Within DFT (PBEsol), intermetallic CoPd (P-6m2) is found to have a density of states within about 0.2 eV of the Fermi level of 0.997 states/eV per atom, a mean Fermi velocity of 3.440 10⁵ m/s, a spin polarisation near the Fermi level of -73.05 % and a largest spin moment on one atom of 1.944 μB. Measurements on CoPd (phase not stated) find an ordered moment of 1.97 μB (for Co, neutron diffraction).